First-principles data

r2SCAN on r2SCAN+rVV10 geometries gives a surface Zn atom (bonded to 3 O, and to O of the adsorbate; level with the adsorbate-free surface's top heavy atom) beside the adsorbed product of the step AlMe2(OiPr) → AlMe(OiPr)* + Me* on clean wz-ZnO(10-10) surface (at a coverage of 0.75/nm²) (remark: the product may have lower forms) a Q_Bader of Zn (ground state) of 1.29 e and a final-state Bader charge of Zn, including the core-hole charge of 1.87 e.